r2SCAN+rVV10 run on tetragonal Pb₂OF₂ [P4₂/nmc] finished: formation energy = -2.06 eV per atom
r2SCAN+rVV10 run on NaLiS [Pnma] finished: formation energy = -1.41 eV per atom
r2SCAN+rVV10 run on triclinic Sr₄Ni₁₁O₂₅ [P1̄] finished: formation energy = -1.47 eV per atom
DFT (r2SCAN) run on trigonal Y₂C₆Te₃ [P3̄m1] finished: formation energy = -0.73 eV per atom